DFT results

formula; space group; system; functional; remark; result
low quartz SiO2(10-10) with 7.6 vicinal silanols per square nanometre; -; "etch step (*O)Si(OH)3 + H2O(g) + H2O(g) → *OH + H2O(g) + Si(OH)4(g) (H2O breaking the last Si-O back bond, with a second H2O as the proton's relay; once the site has reacted with 2 H2O), supercell cross-section 1.31 nm²"; transition-state theory on rev-vdW-DF2//r²SCAN+rVV10; "r2SCAN+rVV10 missed its lab check on barriers; a higher saddle may lie on the way; other bonds change too; the products lie above the transition state"; "common logarithm of the rate coefficient in s⁻¹ for crossing the barrier from the adsorbed state at 25 °C -11.7; common logarithm of the rate coefficient in s⁻¹ for crossing the barrier from the adsorbed state at 250 °C -1.8; common logarithm of the rate coefficient in s⁻¹ for crossing the barrier from the adsorbed state at 600 °C 3.5"
rutile SnO2; P42/mnm; vacancy of Sn, net spin 0 μB at charge 0 and 1 μB at charge -1, in a metastable form at charge 0; r2SCAN; "the same atoms are lower as another defect; a lower electronic state was found; one vibration describes it poorly; from an extrapolated curve; such values missed their lab check"; S (q = -1, from the q = 0 geometry) 85
ferroelectric orthorhombic HfO2; -; V_O–Si_Hf complex, net charge +2, oxygen site of coordination number 3, defect symmetry C1; PBEsol at r²SCAN's lattice; the structure may be metastable in r2SCAN; interatomic distance d_Si–O from the defect Si, averaged over 4 adjacent O atoms 1.698 Å
reconstructed variant of F-bearing amorphous Al2O3; -; one impact of a neutral 50 eV Ar atom, at normal incidence onto a 0 K slab, aimed 0.1 Å from the highest Al, flight line 0.84 Å from F (height 1.3 Å above the top) and 0.10 Å from Al (at the top); r²SCAN molecular dynamics; "not checked against measurements; one trajectory, not a mean; a learned potential made the glass"; "number of the slab's bonds left broken between the atoms that remain, after relaxing 6; post-relaxation number of new bonds between the remaining slab atoms 8"
monoclinic ZrO2; P21/c; La_Zr–C_O complex, charge 0, spin 1/2, on the O site with 4 Zr at a mean 2.21 Å, about C1 symmetry, nucleus: O with 4 Zr at 2.20 to 2.24 Å, 2.72 Å from the atom with the most spin; HSE06; -; "¹⁷O HFC principal value A_ii (lowest in magnitude) -2.47 MHz; principal component of A(¹⁷O) with the second-largest magnitude -2.64 MHz; principal component of A(¹⁷O) with the largest absolute value -9.29 MHz; core spin-polarisation contribution to A_iso(¹⁷O) 1.41 MHz"
(2×1) Si(001) with H termination everywhere else; -; band of the symmetric Si-H stretch of SiH3 bonded to Ge (one mode per cell) at the reacting site after the step SiH3CH3(g) → SiH3* + CH3* (at the two atoms of one dimer (bare Si and bare Ge)), supercell cross-section 2.4 nm²; rev-vdW-DF2; "not checked against measurements; the product may have lower forms"; IR band intensity per simulation cell (electric field along the surface normal) 30 km/mol
an As dangling bond (backed by one Al, one Ga and one In) near the interface of Al2O3 on As-terminated In0.5Ga0.5As(001); -; 1.0 Å into the In0.5Ga0.5As from interface 2, the lower As-terminated (001) face of In0.5Ga0.5As against Al2O3, total charge 0, reaction: As-H + NH3 → As-NH2 + H2; HSE06; "one path at one site in one model; an end point may not be fully relaxed; more than one step, with one saddle converged; the path dips below its end; not checked against measurements"; barrier height for the reverse reaction 0.83 eV
bare Ge(100) in the p(2×2) buckled-dimer reconstruction; -; Pt atom (bonded to 4 C, and to 2 Ge of the surface) of intact adsorbed Pt(MeCp)Me3, coverage = 0.78/nm2; r²SCAN ΔSCF on r²SCAN+rVV10 geometries; "not checked against measurements; partly dissociated, with a bond stretched by over 18%; at best metastable, as a reacted form is lower; less sure for a transition metal in a compound"; "core-level Pt 4f7/2 binding-energy shift (relative to Pt bonded to 8 C in gaseous Pt(MeCp)Me3) -1.27 eV; initial-state part of the Pt 4f7/2 shift (relative to Pt bonded to 8 C in gaseous Pt(MeCp)Me3) 0.82 eV; final-state (screening) part of the Pt 4f7/2 shift (relative to Pt bonded to 8 C in gaseous Pt(MeCp)Me3) -2.09 eV"
zinc blende Si0.5Ge0.5; F-43m; V_Si–B_Ge complex, an ordered alloy, charge 0, C3v symmetry, local vibrational mode: the highest of 3, 2-fold degenerate; PBEsol at r²SCAN's lattice; may depend on the cell's size and k-points; harmonic vibrational frequency 689 1/cm
CH3C(O)2CHC(CH3)O* + O* → CH3C(O)2CHC(CH2)O* + OH* on Rh(100); -; -; RPBE//rev-vdW-DF2; a lower path, on which other bonds change too, may exist; activation energy E_a (reference: reactants adsorbed separately) 1.04 eV
CO2 adsorbed on Ru(10-15) precovered with 14.8 O per nm²; -; 1.35 nm² cell; optB88-vdW//rev-vdW-DF2; "the same calculation in rev-vdW-DF2 missed its lab check on clean surfaces; the search may have missed a lower arrangement of the layer"; E_ads (negative if bound) -0.31 eV
bare Cu(110); -; "surface Cu atom (bonded to 11 Cu, and to Zn of the adsorbate; 1.1 Å below the adsorbate-free surface's top heavy atom) beside the adsorbed product of the step ZnEt2 → ZnEt* + Et*, coverage 0.93 per nm²"; PBEsol ΔSCF on r²SCAN+rVV10 geometries; "its lab check passed, but had no case like this; the product may have lower forms"; "Cu 2p3/2 binding energy (referenced to the Fermi level, calibrated to one measured line) 932.88 eV; Cu 2p3/2 binding energy shift relative to the substrate peak 0.07 eV"
amorphous InGaZnO4 surface at a coverage of 6.9 OH per nm²; -; "Hf atom (in C6H16HfN2; bonded to 2 N, and to 3 O of the surface) of the adsorbed product of the step O-H* + O-Hf(NEtMe)3* → (O)2Hf(NEtMe)2* + HNEtMe (earlier: Hf(NEtMe)4 binds at O-H and loses NEtMe as HNEtMe), coverage = 0.86/nm2"; r²SCAN on r²SCAN+rVV10 geometries; "one small patch, and a learned potential made the glass; the surface is metastable, as it has a lower form; the product may have lower forms"; "Bader charge on Hf in the ground state 2.43 e; Bader charge of Hf with the core hole (hole charge included) 2.50 e; increase in the adsorbate's Bader electron population with the core hole (an overestimate of the charge transfer) 0.52"
amorphous InGaZnO_x (In/Ga/Zn molar ratio 10/1/1); -; "Zn atom (neighbours O at 2.09, 2.11, 2.13, 2.17 and 2.40 Å; H at 1.78 Å; nearest metal Zn at 2.78 Å; 1.78 Å from the defect) at interstitial H (charge -1; as H on metal; nearest metals Zn at 1.8 Å, In at 1.9 Å, In at 2.9 Å, In at 3.3 Å and In at 3.4 Å)"; LAK ΔSCF on r²SCAN geometries; "not checked against measurements; a learned potential made the glass; the structure isn't a minimum in HSE06; usually not the lowest form at this charge; without the cell's charged background, about 0.2 eV higher per unit of positive charge"; Zn 2p BE shift vs. mean Zn BE of the defect-free film -0.22 eV
Co; Fm-3m; [100] tensile deformation with full transverse and shear relaxation; RPBE; "not checked against measurements; in PBEsol an instability sets in before the peak"; ε_eng at peak tensile stress 40 %
GaAs; -; Ga_As–C_As complex, lowest formation energy configuration for each q; HSEsol; the spin is unsure; "lowest of the three principal elastic dipole components, charge +1, Fermi level pinned to the VBM (positive = lattice dilation) -11.5 eV; middle eigenvalue of the elastic dipole tensor, charge state +1, E_F at the valence band maximum (positive for lattice expansion) -10.3 eV; maximum eigenvalue of the elastic dipole tensor P_ij for q = +1 and E_F = E_VBM (positive = expansive) -1.0 eV"